Calculated properties

[B3LYP-D4/C-PCM with no outer waters] [Hf(C6H4O2)(OH)3(H2O)]- (solvent: water), distorted octahedral, singlet, ligand bound by 2 phenolic O; ligand, in any protonation state: catecholate: highest normal-mode frequency (harmonic) = 3852 1/cm
[B3LYP-D4/C-PCM with no outer waters] [MoF(OH)5]2- in aqueous media, oct., spin mult. 3: highest normal-mode frequency (harmonic) = 3794 1/cm
[B3LYP-D4/C-PCM with no outer waters] [TiCl5(H2O)]- (solvent: water), octahedrally coordinated, singlet spin state: highest normal-mode frequency (harmonic) = 3807 1/cm
[B3LYP-D4/C-PCM with no outer waters] [Ni(C3H4N2)(OH)(H2O)4]⁺ dissolved in water, octahedral, triplet, ligand bound by 1 ring N, protonated at ring N; ligand, in any protonation state: imidazole: highest normal-mode frequency (harmonic) = 3829 1/cm
[B3LYP-D4/C-PCM with no outer waters] C2H4N3⁺ cation in water, singlet, protonated at ring N ×2; ligand, in any protonation state: 1,2,4-triazole: highest normal-mode frequency (harmonic) = 3561 1/cm
[B3LYP-D4/C-PCM with no outer waters] uncharged aqueous species [Pt(OH)2(H2O)2], singlet, square-planar structure: highest normal-mode frequency (harmonic) = 3781 1/cm
[B3LYP-D4/C-PCM with no outer waters] uncharged aqueous species [Ni(C7H4O3)(H2O)4], octahedral, triplet, ligand bound by 1 carboxyl O and 1 phenolic O; ligand, in any protonation state: salicylate: highest normal-mode frequency (harmonic) = 3827 1/cm
[B3LYP-D4/C-PCM with no outer waters] C10H17N2O8⁺ cation in water, singlet, protonated at amine N ×2 and carboxyl O ×3; ligand, in any protonation state: ethylenediaminetetraacetate: highest normal-mode frequency (harmonic) = 3687 1/cm